Computed values

crystal & symmetry & case & functional & remark & electron effective mass [m_e] & expt. \\
\hline
ZrZnCu2Se4 & I-42m & - & SCAN & - & 0.63 & - \\
wolframite-type scandium niobate & - & biaxially strained by +2% in the (001) plane, cell otherwise fixed & rSCAN & - & 1.66 & - \\
Al2GaScN4 & P-42m & shear strain of +0.75% between the [001] and [100] directions & GLLB-SC & - & 0.30 & - \\
Ba4P2FCl & C2/m & - & PBE+D4 & doubtful & 0.50 & - \\
NaCa4AsO3 & P-6m2 & - & DFT (r2SCAN) & - & 0.37 & - \\
HfAl2BaO6 & I-42m & - & DFT (r2SCAN) & - & 1.61 & - \\
Ti2AuLaO6 & P4/mmm & - & DFT (PBEsol) & - & 0.40 & - \\
Li2CaSiO4 (lithium calcium silicate) & P3121 & - & DFT (PBEsol) & - & 0.62 & - \\
NbVNa2O6 & Fm-3m & - & DFT (PBEsol) & doubtful & 0.38 & - \\
GeTe (germanium monotelluride) & - & sheet & GLLB-SC & - & 0.09 & - \\
AlAuF4 & Cmmm & - & DFT (PBEsol) & - & 0.79 & - \\
Li8SnO6 (octalithium stannate) & R-3 & at p = 9 GPa & DFT (PBEsol) & - & 0.67 & - \\
Al2InN3 & Cmc21 & uniaxial strain ε = +0.75% along [001] & r²SCAN+rVV10 & - & 0.25 & - \\
PbSb2O6 (lead metaantimonate) & P-31m & (10-10)-plane biaxial strain: +2.4% & DFT (PBEsol) & - & 0.39 & - \\
tetragonal Ruddlesden-Popper Hf2Sr3O7 & - & uniaxial strain ε = +1% along [110] & DFT (PBEsol) & - & 0.49 & - \\
TiSiO4 (titanium orthosilicate) & Cmmm & - & r²SCAN+D3(BJ) & - & 0.92 & - \\
SnZrGe4Si2O16 & Cm & uniaxial strain ε = -2.4% along [001] & LAK & - & 0.36 & - \\
PbSeO3 & P21/m & -0.5% uniaxial strain along [100] & rev-vdW-DF2 & - & 0.50 & - \\
ZrSi2O6 & C222 & at p = 3 GPa & LAK & - & 0.56 & - \\
SiGe & Amm2 & -1.2% biaxial strain in the (100) plane & DFT (PBE) & - & 0.17 & - \\
In4ZnCdO8 & F-43m & +1.5% strain along the [001] axis, no transverse cell relaxation & DFT (PBE) & - & 0.15 & - \\
SnZrPb2O6 & P4mm & - & BLYP & - & 0.46 & - \\
ScGe2SbS5 & - & sheet, +1.5% equibiaxial in-plane strain & DFT (PBE) & - & 1.30 & - \\
Al2GaInO6 & Cm & - & MS2 & - & 0.31 & - \\
delafossite TaAgN2 & R-3m & biaxially strained by +2% in the (0001) plane, cell otherwise fixed & DFT (PBE) & - & 0.37 & - \\
CSiO4 & P-3m1 & - & DFT (r2SCAN) & doubtful & 0.43 & - \\
Au2K2GeSe4 & Fddd & - & DFT (PBE) & - & 0.25 & - \\
3C-silicon carbide & - & shear strain of +3.6% between the [001] and [110] directions & DFT (r2SCAN) & doubtful & 0.29 & unstrained SiC (3C, F-43m): electron mass = 0.32 m_e (conductivity) \\
Al3ScN4 & Pm-3m & - & DFT (PBEsol) & - & 0.38 & - \\
HfSSe & - & sheet & DFT (r2SCAN) & - & 0.38 & - \\
Y2La4O9 & R3 & (0001)-plane biaxial strain: -0.5% & DFT (PBE) & - & 1.18 & - \\
CrF2 & P21/c & +0.75% uniaxial strain along [100] & DFT (PBE) & - & 2.52 & - \\